{"formula": "Fr2SnH6", "sg": "P-3m1, no. 164", "xc": "r2SCAN", "C13 [GPa]": 8.49, "C33 [GPa]": 19.05, "C44 [GPa]": 10.12, "VRH Poisson's ratio": 0.242, "polycrystalline longitudinal sound velocity [km/s]": 2.296, "isotropic aggregate VS [km/s]": 1.340}
{"formula": "Sc2AuTl", "sg": "P4/mmm, no. 123", "xc": "optB88-vdW", "C13 [GPa]": 72.82, "C33 [GPa]": 98.79, "C44 [GPa]": 41.57, "VRH Poisson's ratio": 0.340, "polycrystalline longitudinal sound velocity [km/s]": 3.591, "isotropic aggregate VS [km/s]": 1.770}
{"formula": "Co2AgNi", "sg": "P4/mmm, no. 123", "xc": "PBEsol", "C13 [GPa]": 146.5, "C33 [GPa]": 258.8, "C44 [GPa]": 113.0, "maximum atom-resolved spin moment [μ_B]": 1.726, "magnetocrystalline anisotropy K per atom (K > 0 for an easy axis) [meV/atom]": 0.133, "volumetric magnetocrystalline anisotropy Kmc (positive for easy axis, negative for easy plane) [MJ/m³]": 1.785}
{"formula": "CaCoAuSi2", "sg": "I-4m2, no. 119", "xc": "r2SCAN", "C13 [GPa]": 74.73, "C33 [GPa]": 212.2, "C44 [GPa]": 68.49, "maximum atom-resolved spin moment [μ_B]": 1.442, "VRH Poisson's ratio": 0.252, "polycrystalline longitudinal sound velocity [km/s]": 5.316}